With r2SCAN, we obtain for MgCdZn2O4 (#121) a DOS effective mass of electrons mde of 0.23 mₑ, a hole DOS mass of 2.01 mₑ, a smallest vertical gap to the next band up among states near the conduction band edge of 4.32 eV, an effective electron mass mn* in the direction of lowest mass of 0.23 mₑ, an effective electron mass mn* in the direction of largest mass of 0.24 mₑ and an energy separation between the CBM and the opposite-spin conduction band edge of 0.00 eV.

With r2SCAN, we obtain for GaS (R-3m) a DOS effective mass of electrons mde of 0.65 mₑ, a hole DOS mass of 0.95 mₑ, an average hole effective mass (r2SCAN) of 0.49 mₑ, a smallest vertical gap to the next band up among states near the conduction band edge of 0.65 eV, an effective electron mass mn* in the direction of lowest mass of 0.40 mₑ and an effective electron mass mn* in the direction of largest mass of 0.40 mₑ.

With r2SCAN, we obtain for In2SnO5 (#58) a DOS effective mass of electrons mde of 0.26 mₑ, a hole DOS mass of 7.40 mₑ, a smallest vertical gap to the next band up among states near the conduction band edge of 2.40 eV, an effective electron mass mn* in the direction of lowest mass of 0.25 mₑ, an effective electron mass mn* in the direction of largest mass of 0.27 mₑ and an energy separation between the CBM and the opposite-spin conduction band edge of 0.00 eV.

Calculations on Si3As4 (#215) with r2SCAN+rVV10 yield a DOS effective mass of electrons mde of 0.61 mₑ, a hole DOS mass of 2.51 mₑ, a smallest vertical gap to the next band up among states near the conduction band edge of 0.00 eV, an effective electron mass mn* in the direction of lowest mass of 0.36 mₑ, an effective electron mass mn* in the direction of largest mass of 0.36 mₑ and an energy separation between the CBM and the opposite-spin conduction band edge of 0.00 eV.

In experiments on CdS (phase not stated), the electron mass is 0.21 m_e (weighted average over directions). With r2SCAN+rVV10, we obtain for cadmium(II) sulfide (#186) a DOS effective mass of electrons mde of 0.16 mₑ, a hole DOS mass of 2.10 mₑ, a smallest vertical gap to the next band up among states near the conduction band edge of 0.44 eV, an effective electron mass mn* in the direction of lowest mass of 0.16 mₑ, an effective electron mass mn* in the direction of largest mass of 0.16 mₑ and an energy separation between the CBM and the opposite-spin conduction band edge of 0.00 eV.

With r2SCAN+rVV10, we obtain for CuHg2AlTe4 (#31) a DOS effective mass of electrons mde of 0.06 mₑ, a hole DOS mass of 0.93 mₑ, a smallest vertical gap to the next band up among states near the conduction band edge of 0.38 eV, an effective electron mass mn* in the direction of lowest mass of 0.06 mₑ, an effective electron mass mn* in the direction of largest mass of 0.07 mₑ and an energy separation between the CBM and the opposite-spin conduction band edge of 0.00 eV.

Experiment gives BaTiO3 (phase not stated) an electron mass of 10 m_e (smallest effective mass, slightly oxygen-deficient). Calculations on rhombohedral BaTiO3 (R3m) with r2SCAN+rVV10 yield a DOS effective mass of electrons mde of 3.19 mₑ, a hole DOS mass of 5.50 mₑ, a smallest vertical gap to the next band up among states near the conduction band edge of 0.00 eV, an effective electron mass mn* in the direction of lowest mass of 1.26 mₑ, an effective electron mass mn* in the direction of largest mass of 1.55 mₑ and an energy separation between the CBM and the opposite-spin conduction band edge of 0.00 eV.

With r2SCAN, we obtain for CaSn(BO3)2 (#148) a DOS effective mass of electrons mde of 0.74 mₑ, a hole DOS mass of 9.81 mₑ, a smallest vertical gap to the next band up among states near the conduction band edge of 2.70 eV, an effective electron mass mn* in the direction of lowest mass of 0.59 mₑ, an effective electron mass mn* in the direction of largest mass of 1.30 mₑ and an energy separation between the CBM and the opposite-spin conduction band edge of 0.00 eV.

With r2SCAN, without spin-orbit coupling, at 300 K, we obtain for Cs16Ag8LaSc7Br48 (#225) a DOS effective mass of electrons mde of 12.05 mₑ and a hole DOS mass of 2.49 mₑ.

With r2SCAN, we obtain for Cd4ZnS5 (#186) a DOS effective mass of electrons mde of 0.18 mₑ, a hole DOS mass of 1.94 mₑ, a smallest vertical gap to the next band up among states near the conduction band edge of 0.24 eV, an effective electron mass mn* in the direction of lowest mass of 0.17 mₑ, an effective electron mass mn* in the direction of largest mass of 0.18 mₑ and an energy separation between the CBM and the opposite-spin conduction band edge of 0.00 eV.

Calculations on Ca4ZnO5 (#79) with r2SCAN yield a DOS effective mass of electrons mde of 0.44 mₑ, a hole DOS mass of 15.33 mₑ, a smallest vertical gap to the next band up among states near the conduction band edge of 1.98 eV, an effective electron mass mn* in the direction of lowest mass of 0.45 mₑ, an effective electron mass mn* in the direction of largest mass of 0.46 mₑ and an energy separation between the CBM and the opposite-spin conduction band edge of 0.00 eV.

With r2SCAN+rVV10, without spin-orbit coupling, at 300 K, we obtain for RbYZnS3 (#63) a DOS effective mass of electrons mde of 0.86 mₑ and a hole DOS mass of 1.53 mₑ.

Calculations on Bi(N3)3 (P-1) with r2SCAN+rVV10 yield a DOS effective mass of electrons mde of 2.67 mₑ, a hole DOS mass of 1.41 mₑ, a smallest vertical gap to the next band up among states near the conduction band edge of 0.53 eV, an effective electron mass mn* in the direction of lowest mass of 0.45 mₑ, an effective electron mass mn* in the direction of largest mass of 14.66 mₑ and an energy separation between the CBM and the opposite-spin conduction band edge of 0.00 eV.

With r2SCAN, we obtain for SrCaSn (Pnma) a DOS effective mass of electrons mde of 0.38 mₑ, a hole DOS mass of 1.00 mₑ, an average hole effective mass (r2SCAN) of 0.54 mₑ, a smallest vertical gap to the next band up among states near the conduction band edge of 0.69 eV, an effective electron mass mn* in the direction of lowest mass of 0.11 mₑ and an effective electron mass mn* in the direction of largest mass of 0.80 mₑ.

With r2SCAN+rVV10, we obtain for Ga2Si2O7 (#15) a DOS effective mass of electrons mde of 0.41 mₑ, a hole DOS mass of 7.08 mₑ, a smallest vertical gap to the next band up among states near the conduction band edge of 1.93 eV, an effective electron mass mn* in the direction of lowest mass of 0.38 mₑ, an effective electron mass mn* in the direction of largest mass of 0.47 mₑ and an energy separation between the CBM and the opposite-spin conduction band edge of 0.00 eV.

Calculations on YAs15O24 (Pm) with r2SCAN yield a DOS effective mass of electrons mde of 3.63 mₑ, a hole DOS mass of 11.70 mₑ, a smallest vertical gap to the next band up among states near the conduction band edge of 0.59 eV, an effective electron mass mn* in the direction of lowest mass of 0.49 mₑ, an energy separation between the CBM and the opposite-spin conduction band edge of 0.00 eV and an energy separation to the next conduction band at the CBM of 0.61 eV.

With r2SCAN, we obtain for strontium monoaluminate (#4) a DOS effective mass of electrons mde of 0.44 mₑ, a hole DOS mass of 5.71 mₑ, a smallest vertical gap to the next band up among states near the conduction band edge of 1.91 eV, an effective electron mass mn* in the direction of lowest mass of 0.43 mₑ, an effective electron mass mn* in the direction of largest mass of 0.46 mₑ and an energy separation between the CBM and the opposite-spin conduction band edge of 0.00 eV.

With r2SCAN+rVV10, we obtain for Ca2SbH (#129) a DOS effective mass of electrons mde of 0.83 mₑ, a hole DOS mass of 0.71 mₑ, a smallest vertical gap to the next band up among states near the conduction band edge of 0.00 eV, an effective electron mass mn* in the direction of lowest mass of 0.40 mₑ, an effective electron mass mn* in the direction of largest mass of 0.58 mₑ and an energy separation between the CBM and the opposite-spin conduction band edge of 0.00 eV.

With r2SCAN+rVV10, we obtain for Y6CrGe2S14 (#1) a DOS effective mass of electrons mde of 2.36 mₑ, a hole DOS mass of 7.17 mₑ, a smallest vertical gap to the next band up among states near the conduction band edge of 0.14 eV, an effective electron mass mn* in the direction of lowest mass of 1.91 mₑ, an effective electron mass mn* in the direction of largest mass of 10.41 mₑ and an energy separation between the CBM and the opposite-spin conduction band edge of 0.09 eV.

With r2SCAN, we obtain for ZnBeSi2N4 (#7) a DOS effective mass of electrons mde of 0.39 mₑ, a hole DOS mass of 4.53 mₑ, a smallest vertical gap to the next band up among states near the conduction band edge of 1.06 eV, an effective electron mass mn* in the direction of lowest mass of 0.37 mₑ, an effective electron mass mn* in the direction of largest mass of 0.42 mₑ and an energy separation between the CBM and the opposite-spin conduction band edge of 0.00 eV.

Calculations on RbCuThTe3 (#63) with r2SCAN+rVV10 yield a DOS effective mass of electrons mde of 0.88 mₑ, a hole DOS mass of 1.19 mₑ, a smallest vertical gap to the next band up among states near the conduction band edge of 0.16 eV, an effective electron mass mn* in the direction of lowest mass of 0.43 mₑ, an effective electron mass mn* in the direction of largest mass of 1.50 mₑ and an energy separation between the CBM and the opposite-spin conduction band edge of 0.00 eV.

With r2SCAN+rVV10, we obtain for Cd4OS3 (#31) a DOS effective mass of electrons mde of 0.14 mₑ, a hole DOS mass of 1.45 mₑ, a smallest vertical gap to the next band up among states near the conduction band edge of 1.58 eV, an effective electron mass mn* in the direction of lowest mass of 0.14 mₑ, an effective electron mass mn* in the direction of largest mass of 0.15 mₑ and an energy separation between the CBM and the opposite-spin conduction band edge of 0.00 eV.

Calculations on CaSn4Te5 (I4/mmm) with r2SCAN yield a DOS effective mass of electrons mde of 0.73 mₑ, a hole DOS mass of 0.22 mₑ, an average hole effective mass (r2SCAN) of 0.07 mₑ, a smallest vertical gap to the next band up among states near the conduction band edge of 0.05 eV, an effective electron mass mn* in the direction of lowest mass of 0.14 mₑ and an effective electron mass mn* in the direction of largest mass of 1.14 mₑ.

Calculations on rubidium aluminium molybdate (#164) with r2SCAN+rVV10 yield a DOS effective mass of electrons mde of 9.51 mₑ, a hole DOS mass of 5.20 mₑ, a smallest vertical gap to the next band up among states near the conduction band edge of 0.00 eV, an effective electron mass mn* in the direction of lowest mass of 5.36 mₑ, an effective electron mass mn* in the direction of largest mass of 7.01 mₑ and an energy separation between the CBM and the opposite-spin conduction band edge of 0.00 eV.